r2SCAN+rVV10 run on orthorhombic C9H13NO3S2 in Pmn21 finished: hole effective mass along a = 8.5 m_0, hole effective mass along the c axis = 12 m_0, effective hole mass parallel to b = 26 m_0
r²SCAN run on TlAlSi3O8 in P-1 finished: hole effective mass at 18° from the normal to the ac plane = 3.2 m_0, effective mass of holes in a direction inclined at 13° to [101] = 7.5 m_0, effective mass of holes in a direction inclined at 13° to [10−1] = 18 m_0
r²SCAN run on monoclinic La3O3(PO4) in C2/m finished: mh at 2° to [001] = 4.3 m_0, m* of holes at 2° from the normal to (100) = 7.6 m_0, effective hole mass parallel to b = 10 m_0
r2SCAN+rVV10 run on monoclinic CrUSe4 in P2/m finished: m* of holes at 13° from the normal to (100) = 1.4 m_0, effective hole mass parallel to b = 1.6 m_0, mh at 13° to [001] = 2.4 m_0
r2SCAN+rVV10 run on CaYAsSe in R3m finished: m* of holes parallel to the (001) plane = 0.45 m_0, hole effective mass along the c axis = 0.64 m_0
r2SCAN+rVV10 run on C30H36B2O4 in P-1 finished: effective mass of holes at 6° to the a-axis = 4.3 m_0
r2SCAN+rVV10 run on tetragonal Al2TeSe2 in I41md finished: m* of holes parallel to the (001) plane = 1.9 m_0, hole effective mass along the c axis = 4.6 m_0
r²SCAN run on PbBi2CdO6 in R3 finished: m* of holes parallel to the (001) plane = 3.4 m_0, hole effective mass along the c axis = 15 m_0